First-principles data

Ca4Pd3AuAl4Ge4 (R3m) was studied in PBEsol (remark: doubtful), where its mixing enthalpy with respect to R3m CaPdAlGe and R3m CaAuAlGe equals -8.539 meV/atom.
Ca2PdAuAl2Ge2 (Pm) was studied in PBEsol (remark: doubtful), where its mixing enthalpy with respect to R3m CaPdAlGe and R3m CaAuAlGe equals -13.62 meV/atom.
Within PBEsol, Ca4PdAu3Al4Ge4 (R3m) (remark: doubtful) is found to have a mixing enthalpy with respect to R3m CaPdAlGe and R3m CaAuAlGe of -9.463 meV/atom.